Simulation summary

Task: estimate the RPBE//rev-vdW-DF2 result for the reaction cyclo[C(CHCH3)CHCHCHCHCH]* + O* → cyclo[C(CHCH2)CHCHCHCHCH]* + OH* on Mo(111) (remark: not checked against measurements).
Answer: reaction energy (each species adsorbed separately) 0.26 eV